{"formula": "Os(0001) slab", "xc": "r2SCAN+rVV10", "d-band centre of top-layer Os relative to the Fermi level [eV]": -1.70}